Calculated properties

crystal; system; theory; remark; result
amorphous gallium zinc oxide with an atomic Ga:Zn ratio of 1:5; random atom, free of defects; r2SCAN ΔSCF; "not checked against measurements; a learned potential made the glass"; "average Ga 2p chemical shift from the mean gallium binding energy in the defect-free film (14 sites) 0.05 eV; lowest of 14 site-resolved gallium 2p binding-energy shifts, with the gallium mean in the defect-free film taken as zero -0.29 eV; XPS binding-energy shift of Ga 2p from the gallium average in the defect-free film (highest value among 14 sites) 0.21 eV; site-to-site variation (1σ) in the Ga 2p core-level shift across 14 sites 0.15 eV; average O 1s chemical shift from the mean oxygen binding energy in the defect-free film (56 sites) 0.11 eV; lowest of 56 site-resolved oxygen 1s binding-energy shifts, with the oxygen mean in the defect-free film taken as zero -0.54 eV"
amorphous gallium zinc oxide with an atomic Ga:Zn ratio of 1:2; "Ga atom (neighbours O at 1.87, 1.89, 1.95 and 2.12 Å; H at 1.73 Å; nearest metal Zn at 2.69 Å; 1.73 Å from the defect) at an O vacancy holding one H (charge +1; as H on metal; the missing O was bonded to 2 Ga and 1 Zn; nearest metals Zn at 1.9 Å, Ga at 2.0 Å, Ga at 2.4 Å, Zn at 3.2 Å and Ga at 3.3 Å)"; LAK ΔSCF on r2SCAN geometries; "not checked against measurements; a learned potential made the glass; without the cell's charged background, about 0.2 eV higher per unit of positive charge"; Ga 2p core-level binding energy shift relative to the Ga average in the defect-free film 0.50 eV
amorphous indium gallium zinc oxide with an atomic ratio of In:Ga:Zn = 3:2:1; nearest metal to an H on metal at interstitial H (charge -1); HSE06 ΔSCF on r2SCAN geometries; "not checked against measurements; a learned potential made the glass; without the cell's charged background, about 0.2 eV higher per unit of positive charge; some sites include a lasting rearrangement of the glass; most sites probably have a lower form"; "Ga 2p BE shift vs. the defect-free film's Ga mean (average of 9 Ga sites) -0.23 eV; Ga 2p binding energy minus its mean value in the defect-free film (minimum over 9 Ga sites) -0.48 eV; highest gallium 2p binding-energy shift among the 9 sites occupied by gallium, with that element's mean in the defect-free film taken as zero 0.06 eV; average Ga 2p BE shift for the 3 sites with 3 O and 1 H nearest neighbors (vs. the Ga mean in the defect-free film) -0.10 eV; average Ga 2p BE shift for the 4 sites with 4 O and 1 H nearest neighbors (vs. the Ga mean in the defect-free film) -0.24 eV; Zn 2p BE shift vs. the defect-free film's Zn mean (average of 7 Zn sites) -0.15 eV"
amorphous indium gallium zinc oxide with an atomic ratio of In:Ga:Zn = 1:4:1; "Ga atom (neighbours O at 1.87, 1.88, 1.94 and 2.22 Å; H at 1.73 Å; nearest metal Zn at 2.99 Å; 1.73 Å from the defect) at an O vacancy holding two H (charge +2; as one H on metal and a hydroxyl; the missing O was bonded to 1 In, 1 Ga and 1 Zn; nearest metals Ga at 2.0 Å, In at 2.2 Å, Zn at 2.2 Å, Ga at 3.2 Å and Ga at 3.8 Å)"; r2SCAN ΔSCF; "not checked against measurements; a learned potential made the glass; without the cell's charged background, about 0.2 eV higher per unit of positive charge"; Ga 2p core-level binding energy shift relative to the Ga average in the defect-free film 0.46 eV
amorphous indium gallium oxide with an atomic In:Ga ratio of 2:1; "Ga atom (neighbours O at 1.83, 1.86, 1.88, 1.98 and 2.28 Å; nearest metal Ga at 2.88 Å; 2.76 Å from the defect) at interstitial H (charge +1; as a hydroxyl; nearest metals Ga at 2.4 Å, In at 2.6 Å, Ga at 2.7 Å, In at 2.7 Å and Ga at 2.8 Å)"; r2SCAN ΔSCF; "not checked against measurements; a learned potential made the glass; without the cell's charged background, about 0.2 eV higher per unit of positive charge"; Ga 2p core-level binding energy shift relative to the Ga average in the defect-free film 0.32 eV
amorphous In-Ga oxide (In:Ga = 1:2); "Ga atom (neighbours O at 1.85, 1.94, 2.05 and 2.05 Å; H at 1.72 Å; nearest metal Ga at 2.96 Å; 1.72 Å from the defect) at an O vacancy holding one H (charge +1; as H on metal; the missing O was bonded to 1 In and 2 Ga; nearest metals Ga at 1.9 Å, In at 2.3 Å, Ga at 2.5 Å, Ga at 2.8 Å and Ga at 3.5 Å)"; r2SCAN ΔSCF; "not checked against measurements; a learned potential made the glass; without the cell's charged background, about 0.2 eV higher per unit of positive charge"; Ga 2p core-level binding energy shift relative to the Ga average in the defect-free film 0.24 eV
amorphous Ga2O3; "Ga atom (neighbours O at 1.82, 1.83, 1.98, 2.01 and 2.22 Å; nearest metal Ga at 2.82 Å; 2.66 Å from the defect) at an O vacancy (charge +2; the missing O was bonded to 3 Ga; nearest metals Ga at 2.4 Å, Ga at 2.7 Å, Ga at 2.8 Å, Ga at 3.0 Å and Ga at 3.0 Å)"; HSE06 ΔSCF on r2SCAN geometries; "not checked against measurements; a learned potential made the glass; without the cell's charged background, about 0.2 eV higher per unit of positive charge"; Ga 2p core-level binding energy shift relative to the Ga average in the defect-free film 0.30 eV
amorphous gallium zinc oxide with an atomic Ga:Zn ratio of 2:1; "Ga atom (neighbours O at 1.81, 1.82, 1.89 and 2.05 Å; nearest metal Zn at 2.81 Å; 2.94 Å from the defect) at an O vacancy (charge +2; the missing O was bonded to 2 Ga and 1 Zn; nearest metals Zn at 2.4 Å, Ga at 2.5 Å, Ga at 2.8 Å, Ga at 2.9 Å and Zn at 3.3 Å)"; HSE06 ΔSCF on r2SCAN geometries; "not checked against measurements; a learned potential made the glass; without the cell's charged background, about 0.2 eV higher per unit of positive charge"; Ga 2p core-level binding energy shift relative to the Ga average in the defect-free film 0.54 eV